DFT results

formula; space group; case; functional; result
Pt3Pd3Ag3AlIn2; Cmm2; -; r²SCAN; elastic Debye temperature θ_D 252.1 K
tetragonal Nb2CoIr; P4/mmm, no. 123; -; rVV10; "DOS near E_F (about ±0.4 eV) 1.060 states/eV per atom; mixing energy relative to NbIr and NbCo in the P4/mmm structure 8.708 meV per atom"
orthorhombic AgTaWMo; Cmm2, no. 35; -; GGA-PBEsol; average volume per atom 16.2 A^3/atom
Ti2MoTe6; C2/m; -; r²SCAN+rVV10; "DOS near E_F (about ±0.4 eV) 0.593 states/eV per atom; highest phonon frequency at q = 0 for the cell used in the calculation 280.1 1/cm"
orthorhombic Co4ZrTaSi4; Cmmm, no. 65; +0.8% biaxial strain in the (001) plane; PET-MAD-S 1.6 (machine-learned potential); "energy relative to the unstrained structure 2.158 meV per atom; avg. in-plane stress (+ = tension) 3.285 GPa"
Bi2SO6; Ccce; -; r²SCAN; static relative permittivity 65.8
tetragonal TaRh4Al5; P4/mmm, no. 123; -; SevenNet-0 (machine-learned potential); lowest Γ-point phonon frequency excluding acoustic modes (imaginary reported as negative) 52.58 1/cm
tetragonal Cd2GeTe4; I-4, no. 82; -; SevenNet-l3i5 (machine-learned potential); E_form -0.29 eV atom⁻¹